Computed values

compound	symmetry	theory	result
BaCd2	P6/mmm	LDA	elastic constant C33 17.17 GPa; elastic constant C44 16.88 GPa; Poisson's ratio (Hill average) 0.319; longitudinal speed of sound in a polycrystal 2.288 km/s; transverse speed of sound in a polycrystal 1.180 km/s; elastic Debye temperature 128.7 K
orthorhombic Mo3Nb5	Cmmm	HSE06	theoretical band gap 0.00 eV